Calculated properties

amorphous oxide of Ga and Zn in the atomic ratio 2:1, O atom (bonded to 2 Ga and 2 Zn; 2.49 Å from the defect) at interstitial H (charge -1; as H on metal; nearest metals Ga at 1.7 Å, Zn at 1.8 Å, Ga at 2.2 Å, Zn at 3.0 Å and Ga at 3.1 Å) by DFT-r2SCAN (remark: not checked against measurements; a learned potential made the glass; usually not the lowest form at this charge; without the cell's charged background, about 0.2 eV higher per unit of positive charge; with the core hole its sign may differ) → initial-state ΔBE(O 1s) vs. the O mean in the defect-free film -0.74 eV, O 1s BE shift (initial state only, same atom, defective minus pristine) -0.16 eV
amorphous oxide of In and Zn in the atomic ratio 2:1, O atom (bonded to 2 In and 2 Zn; 3.43 Å from the defect) at interstitial H (charge -1; as a hydroxyl; nearest metals Zn at 2.4 Å, In at 2.5 Å, Zn at 2.8 Å, Zn at 2.8 Å and Zn at 2.9 Å) by DFT-r2SCAN (remark: not checked against measurements; a learned potential made the glass; it may ionize in a larger cell; metals trap two of the electrons, and in HSE06 such forms are almost never as stable as charge +1; includes a lasting rearrangement of the glass; without the cell's charged background, about 0.2 eV higher per unit of positive charge; with the core hole its sign may differ) → initial-state ΔBE(O 1s) vs. the O mean in the defect-free film 0.04 eV, O 1s BE shift (initial state only, same atom, defective minus pristine) -0.42 eV
amorphous In-Zn oxide (In:Zn = 1:2), O atom (bonded to 1 In and 3 Zn; 3.27 Å from the defect) at an O vacancy (charge +2; the missing O was bonded to 2 In and 2 Zn; nearest metals In at 2.4 Å, Zn at 2.5 Å, Zn at 2.7 Å, In at 2.8 Å and Zn at 2.9 Å) by DFT-r2SCAN (remark: not checked against measurements; a learned potential made the glass; includes a lasting rearrangement of the glass; without the cell's charged background, about 0.2 eV higher per unit of positive charge; with the core hole its sign may differ) → initial-state ΔBE(O 1s) vs. the O mean in the defect-free film -0.01 eV, O 1s BE shift (initial state only, same atom, defective minus pristine) -0.33 eV
amorphous In-Ga oxide (In:Ga = 1:2), O atom (bonded to 1 In and 3 Ga; 2.81 Å from the defect) at interstitial H (charge +1; as a hydroxyl; nearest metals Ga at 2.4 Å, In at 2.6 Å, In at 2.7 Å, In at 2.9 Å and Ga at 3.1 Å) by DFT-r2SCAN (remark: not checked against measurements; a learned potential made the glass; without the cell's charged background, about 0.2 eV higher per unit of positive charge; with the core hole its sign may differ) → initial-state ΔBE(O 1s) vs. the O mean in the defect-free film 0.27 eV, O 1s BE shift (initial state only, same atom, defective minus pristine) 0.16 eV
amorphous In-Ga-Zn oxide (In:Ga:Zn = 2:1:3), O atom (bonded to 1 In, 1 Ga and 2 Zn; 3.43 Å from the defect) at an O vacancy (charge 0; the missing O was bonded to 2 In and 1 Zn; nearest metals In at 1.7 Å, In at 2.2 Å, Zn at 2.4 Å, In at 3.0 Å and In at 3.1 Å) by DFT-r2SCAN (remark: not checked against measurements; a learned potential made the glass; with the core hole its sign may differ) → initial-state ΔBE(O 1s) vs. the O mean in the defect-free film 0.41 eV, O 1s BE shift (initial state only, same atom, defective minus pristine) 0.02 eV
amorphous phase of In-Ga-Zn-O with 1:1:2 cation stoichiometry, O atom (bonded to 1 In and 2 Zn; 3.90 Å from the defect) at interstitial H (charge +1; as a hydroxyl; nearest metals Ga at 2.5 Å, Zn at 2.6 Å, Ga at 2.7 Å, In at 2.7 Å and In at 2.8 Å) by DFT-r2SCAN (remark: not checked against measurements; a learned potential made the glass; includes a lasting rearrangement of the glass; without the cell's charged background, about 0.2 eV higher per unit of positive charge; with the core hole its sign may differ) → initial-state ΔBE(O 1s) vs. the O mean in the defect-free film -0.41 eV, O 1s BE shift (initial state only, same atom, defective minus pristine) 0.08 eV
a-InGaZnO4 at a low density of 5.53 g/cm³, O atom (bonded to 2 In and 1 Ga; 2.68 Å from the defect) at interstitial H (charge +1; as a hydroxyl; nearest metals In at 2.7 Å, In at 2.8 Å, In at 3.0 Å, Ga at 3.2 Å and Ga at 3.3 Å) by DFT-r2SCAN (remark: not checked against measurements; a learned potential made the glass; includes a lasting rearrangement of the glass; without the cell's charged background, about 0.2 eV higher per unit of positive charge; with the core hole its sign may differ) → initial-state ΔBE(O 1s) vs. the O mean in the defect-free film 0.01 eV, O 1s BE shift (initial state only, same atom, defective minus pristine) 0.05 eV
amorphous In-Ga-Zn oxide (In:Ga:Zn = 1:4:1), O atom (bonded to 3 Ga; 2.52 Å from the defect) at an O vacancy holding one H (charge +1; as H on metal; the missing O was bonded to 1 In and 2 Ga; nearest metals Ga at 2.0 Å, In at 2.1 Å, Ga at 2.2 Å, Ga at 3.1 Å and In at 3.6 Å) by DFT-r2SCAN (remark: not checked against measurements; a learned potential made the glass; without the cell's charged background, about 0.2 eV higher per unit of positive charge; with the core hole its sign may differ) → initial-state ΔBE(O 1s) vs. the O mean in the defect-free film 0.00 eV, O 1s BE shift (initial state only, same atom, defective minus pristine) -0.40 eV
amorphous oxide of In and Ga in the atomic ratio 3:1, O atom (bonded to 4 In; 2.75 Å from the defect) at interstitial H (charge +1; as a hydroxyl; nearest metals Ga at 2.4 Å, In at 2.6 Å, In at 2.7 Å, In at 2.8 Å and In at 3.1 Å) by DFT-r2SCAN (remark: not checked against measurements; a learned potential made the glass; without the cell's charged background, about 0.2 eV higher per unit of positive charge; with the core hole its sign may differ) → initial-state ΔBE(O 1s) vs. the O mean in the defect-free film -0.17 eV, O 1s BE shift (initial state only, same atom, defective minus pristine) 0.17 eV
amorphous oxide of In and Ga in the atomic ratio 1:1, O atom (bonded to 2 In and 1 Ga; 2.73 Å from the defect) at two interstitial H from a split H2 (charge 0; as one H on metal and a hydroxyl; the metals nearest to either H are In at 1.8 Å, Ga at 2.3 Å, In at 2.7 Å, In at 2.7 Å and In at 2.8 Å) by DFT-r2SCAN (remark: not checked against measurements; a learned potential made the glass; with the core hole its sign may differ) → initial-state ΔBE(O 1s) vs. the O mean in the defect-free film -0.13 eV, O 1s BE shift (initial state only, same atom, defective minus pristine) 0.03 eV
amorphous oxide of Ga and Zn in the atomic ratio 1:5, O atom (bonded to 4 Zn; 2.67 Å from the defect) at an O vacancy holding one H (charge -1; as H on metal; the missing O was bonded to 1 Ga and 3 Zn; nearest metals Ga at 1.6 Å, Zn at 1.8 Å, Zn at 2.1 Å, Zn at 2.7 Å and Ga at 3.2 Å) by DFT-r2SCAN (remark: not checked against measurements; a learned potential made the glass; metals trap two of the electrons, and in HSE06 such forms are almost never as stable as charge +1; without the cell's charged background, about 0.2 eV higher per unit of positive charge; with the core hole its sign may differ) → initial-state ΔBE(O 1s) vs. the O mean in the defect-free film 0.23 eV, O 1s BE shift (initial state only, same atom, defective minus pristine) 0.28 eV
amorphous oxide of Ga and Zn in the atomic ratio 1:2, O atom (bonded to 3 Ga; 3.96 Å from the defect) at interstitial H (charge -1; as a hydroxyl; nearest metals Zn at 2.4 Å, Zn at 2.4 Å, Zn at 2.4 Å, Zn at 2.7 Å and Ga at 2.9 Å) by DFT-r2SCAN (remark: not checked against measurements; a learned potential made the glass; it may ionize in a larger cell; metals trap two of the electrons, and in HSE06 such forms are almost never as stable as charge +1; includes a lasting rearrangement of the glass; without the cell's charged background, about 0.2 eV higher per unit of positive charge; with the core hole its sign may differ) → initial-state ΔBE(O 1s) vs. the O mean in the defect-free film 0.34 eV, O 1s BE shift (initial state only, same atom, defective minus pristine) -0.01 eV
amorphous phase of In-Ga-Zn-O with 2:3:1 cation stoichiometry, O atom (bonded to 4 In; 3.43 Å from the defect) at interstitial H (charge -1; as a hydroxyl; nearest metals In at 2.6 Å, In at 2.7 Å, In at 2.7 Å, In at 2.8 Å and In at 2.9 Å) by DFT-r2SCAN (remark: not checked against measurements; a learned potential made the glass; it may ionize in a larger cell; metals trap two of the electrons, and in HSE06 such forms are almost never as stable as charge +1; includes a lasting rearrangement of the glass; without the cell's charged background, about 0.2 eV higher per unit of positive charge; with the core hole its sign may differ) → initial-state ΔBE(O 1s) vs. the O mean in the defect-free film 0.26 eV, O 1s BE shift (initial state only, same atom, defective minus pristine) -0.11 eV
amorphous phase of In-Ga-Zn-O with 2:1:2 cation stoichiometry, O atom (bonded to 2 In and 1 Zn; to 2 In, 1 Ga and 1 Zn without the defect; 3.25 Å from the defect) at an O vacancy holding two H (charge +2; as one H on metal and a hydroxyl; the missing O was bonded to 3 In and 1 Zn; nearest metals Zn at 1.9 Å, In at 2.1 Å, In at 2.2 Å, Ga at 3.7 Å and In at 3.8 Å) by DFT-r2SCAN (remark: not checked against measurements; a learned potential made the glass; without the cell's charged background, about 0.2 eV higher per unit of positive charge; with the core hole its sign may differ) → initial-state ΔBE(O 1s) vs. the O mean in the defect-free film -0.67 eV, O 1s BE shift (initial state only, same atom, defective minus pristine) -0.44 eV
amorphous In-Ga-Zn oxide (In:Ga:Zn = 3:2:1), O atom (bonded to 3 In and 1 Ga; to 2 In and 1 Ga without the defect; 2.78 Å from the defect) at an O vacancy holding one H (charge -1; as H on metal; the missing O was bonded to 2 In, 1 Ga and 1 Zn; nearest metals Ga at 1.6 Å, In at 2.1 Å, In at 2.2 Å, Zn at 2.9 Å and Zn at 3.0 Å) by DFT-r2SCAN (remark: not checked against measurements; a learned potential made the glass; it may ionize in a larger cell; metals trap two of the electrons, and in HSE06 such forms are almost never as stable as charge +1; without the cell's charged background, about 0.2 eV higher per unit of positive charge; with the core hole its sign may differ) → initial-state ΔBE(O 1s) vs. the O mean in the defect-free film -0.06 eV, O 1s BE shift (initial state only, same atom, defective minus pristine) -0.16 eV
amorphous oxide of In and Zn in the atomic ratio 1:3, O atom (bonded to 3 In and 1 Zn; 3.00 Å from the defect) at an O vacancy holding one H (charge -1; as H on metal; the missing O was bonded to 1 In and 3 Zn; nearest metals Zn at 1.9 Å, Zn at 2.0 Å, Zn at 2.1 Å, In at 2.2 Å and Zn at 3.1 Å) by DFT-r2SCAN (remark: not checked against measurements; a learned potential made the glass; it may ionize in a larger cell; metals trap two of the electrons, and in HSE06 such forms are almost never as stable as charge +1; without the cell's charged background, about 0.2 eV higher per unit of positive charge; with the core hole its sign may differ) → initial-state ΔBE(O 1s) vs. the O mean in the defect-free film -0.12 eV, O 1s BE shift (initial state only, same atom, defective minus pristine) -0.17 eV
amorphous phase of In-Ga-Zn-O with 3:1:2 cation stoichiometry, O atom (bonded to 4 In; 2.75 Å from the defect) at an O vacancy with one H 3.3 Å away (charge -1; as H on metal; the missing O was bonded to 3 In and 1 Zn; the metals nearest to the vacant site are In at 1.7 Å, In at 2.1 Å, In at 2.5 Å, In at 2.7 Å and Zn at 3.7 Å) by DFT-r2SCAN (remark: not checked against measurements; a learned potential made the glass; it may ionize in a larger cell; metals trap two of the electrons, and in HSE06 such forms are almost never as stable as charge +1; without the cell's charged background, about 0.2 eV higher per unit of positive charge; with the core hole its sign may differ) → initial-state ΔBE(O 1s) vs. the O mean in the defect-free film -0.26 eV, O 1s BE shift (initial state only, same atom, defective minus pristine) -0.01 eV
amorphous In-Ga-Zn oxide (In:Ga:Zn = 1:3:6), O atom (bonded to 1 Ga and 2 Zn; 2.80 Å from the defect) at an O vacancy holding two H (charge 0; as two H on metals; the missing O was bonded to 4 Zn; nearest metals Zn at 1.8 Å, Zn at 2.1 Å, Zn at 2.4 Å, Zn at 2.8 Å and Ga at 3.4 Å) by DFT-r2SCAN (remark: not checked against measurements; a learned potential made the glass; with the core hole its sign may differ) → initial-state ΔBE(O 1s) vs. the O mean in the defect-free film 0.10 eV, O 1s BE shift (initial state only, same atom, defective minus pristine) 0.20 eV
amorphous oxide of In and Ga in the atomic ratio 2:1, O atom (bonded to 2 In and 2 Ga; to 1 In and 2 Ga without the defect; 3.25 Å from the defect) at an O vacancy holding one H (charge -1; as H on metal; the missing O was bonded to 2 In and 1 Ga; nearest metals Ga at 1.6 Å, In at 1.9 Å, In at 2.4 Å, In at 3.1 Å and Ga at 3.1 Å) by DFT-r2SCAN (remark: not checked against measurements; a learned potential made the glass; metals trap two of the electrons, and in HSE06 such forms are almost never as stable as charge +1; without the cell's charged background, about 0.2 eV higher per unit of positive charge; with the core hole its sign may differ) → initial-state ΔBE(O 1s) vs. the O mean in the defect-free film 0.05 eV, O 1s BE shift (initial state only, same atom, defective minus pristine) -0.12 eV
amorphous oxide of In and Zn in the atomic ratio 5:1, O atom (bonded to 4 In; 3.06 Å from the defect) at an O vacancy (charge +2; the missing O was bonded to 3 In; nearest metals In at 2.3 Å, In at 2.5 Å, In at 2.8 Å, In at 3.2 Å and In at 3.2 Å) by DFT-r2SCAN (remark: not checked against measurements; a learned potential made the glass; without the cell's charged background, about 0.2 eV higher per unit of positive charge; with the core hole its sign may differ) → initial-state ΔBE(O 1s) vs. the O mean in the defect-free film 0.78 eV, O 1s BE shift (initial state only, same atom, defective minus pristine) 0.31 eV
amorphous oxide of Ga and Zn in the atomic ratio 5:1, O atom (bonded to 2 Ga and 1 Zn; 2.87 Å from the defect) at an O vacancy (charge 0; the missing O was bonded to 2 Ga and 1 Zn; nearest metals Ga at 1.3 Å, Zn at 1.8 Å, Ga at 2.4 Å, Ga at 2.9 Å and Zn at 3.5 Å) by DFT-r2SCAN (remark: not checked against measurements; a learned potential made the glass; with the core hole its sign may differ) → initial-state ΔBE(O 1s) vs. the O mean in the defect-free film 0.18 eV, O 1s BE shift (initial state only, same atom, defective minus pristine) 0.29 eV
amorphous In2O3, O atom (bonded to 3 In; 3.13 Å from the defect) at interstitial H (charge -1; as H on metal; nearest metals In at 1.9 Å, In at 2.0 Å, In at 2.8 Å, In at 3.3 Å and In at 3.6 Å) by DFT-r2SCAN (remark: not checked against measurements; a learned potential made the glass; usually not the lowest form at this charge; without the cell's charged background, about 0.2 eV higher per unit of positive charge; with the core hole its sign may differ) → initial-state ΔBE(O 1s) vs. the O mean in the defect-free film -0.56 eV, O 1s BE shift (initial state only, same atom, defective minus pristine) -0.09 eV
amorphous oxide of Ga and Zn in the atomic ratio 1:1, O atom (bonded to 2 Ga and 1 Zn; 4.00 Å from the defect) at interstitial H (charge -1; as H on metal; nearest metals Zn at 1.6 Å, Zn at 1.7 Å, Ga at 3.2 Å, Ga at 3.2 Å and Ga at 3.5 Å) by DFT-r2SCAN (remark: not checked against measurements; a learned potential made the glass; usually not the lowest form at this charge; includes a lasting rearrangement of the glass; without the cell's charged background, about 0.2 eV higher per unit of positive charge; with the core hole its sign may differ) → initial-state ΔBE(O 1s) vs. the O mean in the defect-free film 0.14 eV, O 1s BE shift (initial state only, same atom, defective minus pristine) 0.06 eV
amorphous phase of In-Ga-Zn-O with 4:1:1 cation stoichiometry, O atom (neighbours Ga at 1.86 Å (which has 3 O), In at 2.01 Å (4 O), In at 2.15 Å (5 O); 2.48 Å from the defect) at an O vacancy holding one H (charge +1; as H on metal; the missing O was bonded to 2 In, 1 Ga and 1 Zn; nearest metals Ga at 1.9 Å, In at 2.3 Å, Zn at 2.5 Å, In at 2.7 Å and In at 3.9 Å) by DFT-r2SCAN (remark: not checked against measurements; a learned potential made the glass; without the cell's charged background, about 0.2 eV higher per unit of positive charge; with the core hole its sign may differ) → initial-state ΔBE(O 1s) vs. the O mean in the defect-free film 0.42 eV, O 1s BE shift (initial state only, same atom, defective minus pristine) 0.59 eV